Calculated properties

ZnO, P<sub>O</sub> defect, net spin 1 μB at charge +2 and 0 μB at charge +1 by r2SCAN + one-dimensional multiphonon theory with HSE06 coupling (remark: one charge is never the lowest (negative U); the spin is unsure; depends on where the coupling is taken; such values missed their lab check badly, and real capture can be far faster) -> direct nonradiative multiphonon hole capture cross section at T = 300 K, initial charge state +1 1.5e-19 cm²